Calculated properties

Compound & Symmetry & Case & Functional & Calculated band gap [eV] \\
\hline
Bi$_{2}$CaO$_{6}$ & P-31m, No. 162 & (0001) plane strained biaxially by +1% & HSE & 2.6 \\
ordered CaLaAl$_{0.5}$Ga$_{1.5}$Si$_{2}$ & Cm, No. 8 & - & HSE & 0.0 \\